Computed values

We ran r²SCAN on A15 PdV3 and found that its ΔEf is -0.15 eV per atom. When In4HgAs4S in R3m is calculated with r²SCAN, the crystal density is 5.855 g cm⁻³, the nearest-neighbor distance averaged over all atoms is 2.595 angstrom, the unit-cell edge length a is 4.306 angstrom, the lattice constant c is 52.53 angstrom and the avg. NN distance at the S site (4 neighbors) is 2.633 angstrom.